rs-Al0.75Sc0.25N doped with 18.8 cat.% Zn and compensated by V_N on 6.25% of the N sites, stress-free, Al27Sc12Zn9N45 SQS supercell, one configuration
functional: HSE06 on r2SCAN+rVV10 geometries
remark: not checked against measurements
ΔE_v relative to wurtzite (anion alignment): 0.87 eV
conduction band minimum relative to that of the wurtzite phase, anion-aligned: 0.63 eV

the reaction HCHO* → CH2* + O* on Ru(0001) precovered with 1.9 (EtCp) per nm², 1.59 nm² cell
functional: rev-vdW-DF2
remark: this method missed its lab check on clean surfaces' barriers; the clean surface's cell may differ in width
change in transition-state energy from the clean surface, with both energies relative to the gas: 0.16 eV

hydroxylated monoclinic ZrO2(-111), with 4.5 bridging OH per nm², reaction C4H9S* + H2O → BuSH + OH* at a full inhibitor layer of butanethiol (bound by BuSH + OH* → C4H9S* + H2O; 3.0 per nm²), 1.33 nm² cell
functional: HSE06-D3(BJ)//r2SCAN+rVV10
remark: r2SCAN+rVV10 missed its lab check on layers' densities and losses
surface reaction barrier starting from the adsorbed state: 0.78 eV
energy of the transition state with respect to the separated reactants: -0.08 eV
energy change of reaction from isolated reactants to adsorbed products: -0.25 eV
E(separated products) − E(separated reactants): 0.90 eV
E_des of the gaseous product: 1.15 eV

gaseous 4-MeOC6H4NH2, name: 4-methoxyaniline
functional: ωB97X-D3(BJ)
smallest carbon-oxygen bond distance: 1.372 Å
length of the longest C–O bond: 1.412 Å

α-cristobalite SiO2(101) with OSiMe3 and OH coverages of 2.4 and 2.4 nm⁻², Cl atom (bonded to Hf; accepting an H bond from O; one of 4 alike) of intact adsorbed HfCl4, θ = 0.61 nm⁻²
functional: HSE06 ΔSCF on r2SCAN+rVV10 geometries
remark: not checked against measurements; one of several forms of this termination
ΔE_B(Cl 2p3/2) relative to Hf-bonded Cl in HfCl4 gas: -2.04 eV

amorphous Al2O3 film surface with an areal OH density of 7.2/nm², Mo(C6H6)2 adsorbed on a full inhibitor layer of aniline (bound by aniline + OH* → C6H6N* + H2O; 4.5 per nm²), 1.11 nm² of surface per supercell
functional: transition-state theory on r2SCAN+rVV10
remark: not checked against measurements; a structure isn't fully relaxed; one patch of a glass that a learned potential made; the slab has a lower form; with estimated vibrations
Arrhenius desorption activation energy of the intact molecule at 250 °C: 0.48 eV
log10 of the pre-exponential for desorption of the adsorbed molecule without reaction, in s⁻¹, at 250 °C: 16.4
decadic logarithm of the molecular desorption rate constant in s⁻¹ at 150 °C: 10.7
decadic logarithm of the molecular desorption rate constant in s⁻¹ at 250 °C: 11.9
decadic logarithm of the molecular desorption rate constant in s⁻¹ at 350 °C: 12.6

N on O's site in amorphous InGaZnO4 (cooled at 270 K/ps), mean over sites
functional: DD-PBE0
remark: a learned potential made the glass; not checked against measurements, and a related check on crystals missed
(+/-) CTL below the CBM: 1.28 eV
(+/-) CTL above the VBM: 2.15 eV

acetylacetone (enol) adsorbed on Si(111), with one Cl on each top Si atom, coverage 0.87 per nm², intact
functional: ωB97M-V//r2SCAN+rVV10
remark: not checked against measurements
E_ads (negative for stable adsorption): -0.45 eV